Simulation summary

crystal & symmetry & functional & remark & total magnetic moment per atom [μB per atom] \\
\hline
thallium copper telluride (TlCuTe) & P4/nmm, no. 129 & r²SCAN & - & 0.0 \\
strontium neodymium oxide (SrNd$_{2}$O$_{4}$) & Pnma, no. 62 & r²SCAN & 4f moments left out & 0.0 \\
FeCoPt$_{2}$ intermetallic & I$\bar{4}$m2, no. 119 & r²SCAN+rVV10 & - & 1.5 \\
cesium strontium tantalum oxide (Cs$_{2}$SrTa$_{2}$O$_{7}$) & Cmmm, no. 65 & r²SCAN+rVV10 & - & 0.0 \\